First-principles data

| compound | case | method | remark | In 1s BE shift (initial state only) vs. mean In BE of the defect-free film [eV] | initial-state chemical shift of the In 1s XPS binding energy from the same atom's defect-free value [eV] |
|---|---|---|---|---|---|
| amorphous indium gallium oxide with an atomic In:Ga ratio of 2:1 | In atom (with a share of the trapped electrons; neighbours O at 2.12, 2.19, 2.26, 2.45 and 2.65 Å; nearest metal Ga at 2.79 Å; 1.64 Å from the defect) at an O vacancy (charge 0; the missing O was bonded to 2 In and 1 Ga; nearest metals In at 1.6 Å, Ga at 1.7 Å, In at 2.6 Å, In at 3.3 Å and In at 3.6 Å) | r2SCAN meta-GGA | not checked against measurements; a learned potential made the glass; with the core hole its sign may differ | 0.52 | 0.39 |